1. the reaction CHCHCCHCO* → CHCHCCH* + CO* on Ir(100): r2SCAN+rVV10//rev-vdW-DF2 (remark: the same calculation in rev-vdW-DF2 missed its lab check) activation barrier from the adsorbed reactant 0.32 eV